Mo on Nb's site in amorphous Ni60Nb40, mean over sites by DFT-r2SCAN (remark: this method missed its lab check; a learned potential made the glass; some hops differ from the host atom's; only 2 sites gave a value; sites were chosen for an easy hop of the host's atom) -> relative activation energy for vacancy hopping vs Nb (barrier difference less binding) 0.55 eV